| Compound | Symmetry | Case | Theory | Result |
|---|---|---|---|---|
| HfSnPt2Se8 | P2/m, #10 | biaxially strained by +1.5% in the (001) plane, cell otherwise fixed | r²SCAN+rVV10 | E_strained − E_unstrained 5.060 meV atom⁻¹; mean in-plane stress σ_∥ (positive = tensile) 2.271 GPa |
| CdZn4O5 | Immm, #71 | [010] axis strained uniaxially by +3% | PBEsol | E_strained − E_unstrained 3.497 meV atom⁻¹; stress along the uniaxial loading direction (positive for tension) 3.553 GPa |
| bcc Fe | Im-3m, #229 | +2% isotropic strain within the (110) plane | MACE-MPA-0 (machine-learned potential) | E_strained − E_unstrained 11.07 meV atom⁻¹; mean in-plane stress σ_∥ (positive = tensile) 7.179 GPa |
| Co3Ir2Si5 | C2/m, #12 | [100] axis strained uniaxially by -0.8% | PET-MAD-S 1.6 (machine-learned potential) | E_strained − E_unstrained 0.542 meV atom⁻¹; stress along the uniaxial loading direction (positive for tension) -1.648 GPa |